Simulation summary

PBEsol gives the (100) surface of Cs2AsF5 (space group I4mm) (16.5 Å film) an ionization potential of 6.21 eV.
HSE06 gives a substitutional magnesium impurity at the zinc site (Mg(Zn)) in trigonal scandium cobalt zinc germanide ScCo2ZnGe2 (space group P-3m1, trigonal) (substituted fraction x = 1/6) a density of states within about 0.4 eV of the Fermi level of 0.423 states/eV per atom.
r²SCAN predicts that the (100) surface of ScCuB (space group Cmcm) (6.8 Å film) has a surface energy of 2.34 J/m².
HSE06 gives a substitutional hafnium impurity at the titanium site (Hf(Ti)) in L12 TiIr3 (space group Pm-3m, cubic) (substituted fraction x = 1/8) a substitution energy of -0.12 eV.
GFN1-xTB (tight binding) gives orthorhombic tantalum tungsten selenide TaW3Se8 (space group Pmm2, orthorhombic) a density of states within about 0.4 eV of the Fermi level of 0.347 states/eV per atom.
r²SCAN predicts that a substitutional zinc impurity at the indium site (Zn(In)) (site 2 of 2) in tetragonal intermetallic Ti4AuIn3 (space group P4/mmm, tetragonal) (substituted fraction x = 1/12) has a substitution energy of 0.19 eV.
HSE06 gives neutral interstitial hydrogen (H(i)) in tetragonal intermetallic HfNiAl5 (space group P4/mmm, tetragonal) (28 atoms per supercell) a density of states within about 0.4 eV of the Fermi level of 0.261 states/eV per atom.
HSEsol gives the (11-20) surface of TaNb2WC4 (space group R3m) (4.7 Å film) a computed band gap of 0.00 eV.
LDA gives InGa2TeSSe (space group Cm) (remark: doubtful: it includes the strain energy of another functional's geometry) an energy of mixing from InGa2Te2Se and InGa2S2Se in the Cm structure of 8.879 meV/atom.
WC gives a neutral calcium monovacancy (V(Ca)) in tetragonal rubidium potassium calcium hydride RbKCaH4 (space group I4mm, tetragonal) (vs. pure elements, 35 atoms/cell) (remark: doubtful: it includes the strain energy of another functional's geometry) a defect formation energy of 6.76 eV.
AK13 gives a substitutional cobalt impurity at the nickel site (Co(Ni)) (site 3 of 3) in rhombohedral platinum nickel oxide PtNi3O6 (space group R3, rhombohedral) (substituted fraction x = 1/12) a net spin moment of the cell of 0.997 μB and a largest spin moment on one atom of 2.488 μB.
r²SCAN predicts that neutral interstitial hydrogen (H(i)) in cubic intermetallic PdCu4In (space group F-43m, cubic) (24 atoms per supercell) has a density of states within about 0.4 eV of the Fermi level of 0.320 states/eV per atom.
PBEsol gives a substitutional rhodium impurity at the tantalum site (Rh(Ta)) in M'-YTaO4 (space group P2/c, monoclinic) (substituted fraction x = 1/4) a lattice constant a of 5.088 Å, a lattice constant b of 5.430 Å, a lattice constant c of 5.288 Å, a mean distance from the doped site to its 6 nearest neighbours of 1.975 Å and a change in volume per atom of -0.101 %.
r²SCAN gives orthorhombic intermetallic TaW4Al6 (space group Amm2, orthorhombic) a density of states within about 0.4 eV of the Fermi level of 0.479 states/eV per atom.
PBEsol gives the (110) surface of PtAg5 (space group P4/mmm) (4.0 Å film) a work function of 4.81 eV.
HSE06+D3(BJ) gives a substitutional titanium impurity at the bismuth site (Ti(Bi)) (next to 6 Te) in trigonal Bi2Sb4Se3Te6 (space group P3m1, trigonal) (substituted fraction x = 1/6) a computed gap between filled and empty levels of 0.152 eV, a net spin moment of the cell of 1 μB, a largest spin moment on one atom of 0.956 μB and a computed widest gap near the Fermi level of 0.290 eV.
GW (G0W0@PBEsol) predicts that an orthorhombic ZnSiO3(010) slab (space group Pnc2, orthorhombic) (10.8 Å thin film) has a computed band gap of 5.35 eV.
optB88-vdW gives a neutral Hf-on-Ir antisite in HfIrAl5 (space group P4/mmm) (56-atom cell) a density of states within about 0.4 eV of the Fermi level of 0.370 states/eV per atom.
PBEsol gives the (10-10) surface of MgScGa (space group P-62m) (6.0 Å film) a work function of 3.27 eV.
SevenNet-0 (machine-learned potential) gives a trigonal yttrium scandium sulfide YSc2S3(10-10) slab (space group P-3m1, trigonal) (6.4 Å thin film) a surface energy of 0.95 J/m².
PET-OMat-S (machine-learned potential) predicts that tetragonal intermetallic Fe5Co3Pd2 (space group P4/mmm, tetragonal) has a shear modulus (Hill average) of 70.55 GPa, a Young's modulus (Hill average) of 185.7 GPa, an elastic constant C11 of 233.8 GPa, an elastic constant C12 of 114.3 GPa, an elastic constant C13 of 147.5 GPa and an elastic constant C33 of 229.6 GPa.
SCAN+rVV10 gives triclinic Pb4Hf2Ti2SeO11 (space group P1, triclinic) (close dopant pair) (remark: doubtful: it includes the strain energy of another functional's geometry) an interaction energy of the pair (negative for attraction) of -1.411 eV.
r²SCAN gives triclinic cobalt silicide CoSi31 (space group P1, triclinic) (middle pair) (remark: doubtful: a label or description may not fit the structure that was computed) an interaction energy of the pair (negative for attraction) of 0.236 eV.
HSE06 predicts that Mn2Fe3Co2 (space group C2/m) has a computed band gap of 0.00 eV.
WC predicts that a neutral niobium-on-molybdenum antisite defect (Nb(Mo)) (site 1 of 3) in tetragonal intermetallic NbMo11Al4 (space group I-42m, tetragonal) (32 atoms per supercell) has a density of states within about 0.4 eV of the Fermi level of 0.425 states/eV per atom.
r2SCAN+D3(BJ)-ATM predicts that a nanosheet of orthorhombic zirconium fluoride ZrF4 (space group Ccce, orthorhombic) (1 monolayer) has an ionization potential of 10.35 eV.
PBEsol+DMFT predicts that the (100) surface of Fe2B (space group I4/mcm) (5.0 Å film) has a largest lasting moment of a d shell in the paramagnet of 2.344 μB and a largest instantaneous moment of a d shell of 2.629 μB.
r²SCAN predicts that a substitutional indium impurity at the tin site (In(Sn)) in tetragonal manganese silver tin selenide Mn2AgSnSe4 (space group I-42m, tetragonal) (substituted fraction x = 1/4) has a density of states within about 0.4 eV of the Fermi level of 0.193 states/eV per atom, a spin polarisation near the Fermi level of -5.06 %, a net spin moment of the cell of 0.774 μB and a largest spin moment on one atom of 4.338 μB.
r²SCAN gives a rhombohedral intermetallic CaPd4Ga2Al(10-10) slab (space group R-3m, rhombohedral) (6.2 Å thin film) a density of states within about 0.2 eV of the Fermi level of 0.487 states/eV per atom.
PBEsol+SOC predicts that a substitutional selenium impurity at the chlorine site (Se(Cl)) (site 2 of 2) in rhombohedral rubidium chloride RbCl (space group R3m, rhombohedral) (substituted fraction x = 1/14) (remark: doubtful: the moment doesn't fit the electron count, so bands are partly filled on this k-mesh) has a net spin moment of the cell of 0.792 μB, a largest spin moment on one atom of 0.379 μB and a largest orbital moment on one atom, in size of 0.049 μB.
MACE-MPA-0 (machine-learned potential) predicts that monoclinic intermetallic Fe5Ni (space group C2/m, monoclinic) (remark: not the ground state) has an energy of formation of 0.09 eV per atom.
r2SCAN+rVV10 gives F substituting for O (site 3 of 6) in Sc2ZnVO6 (space group P1) (1 in 18) a net spin moment of the cell of 4 μB and a largest spin moment on one atom of 1.550 μB.